{"compound": "tetragonal SrCu2O2", "space_group": "I4_1/amd", "method": "HSE06", "calculated band gap [eV]": 3.26, "measured": "optical gap 3.3 eV (tetragonal, direct, approximate)"}